Computed values

Task: estimate the DFT-PBEsol result for K3Ag3P2 (R-3m, no. 166) (remark: without LO-TO splitting).
Answer: highest zone-center phonon frequency 322 cm⁻¹

Task: estimate the DFT (LDA) result for VRuCu2 (P4/mmm, no. 123) (remark: without LO-TO splitting).
Answer: highest zone-center phonon frequency 274 cm⁻¹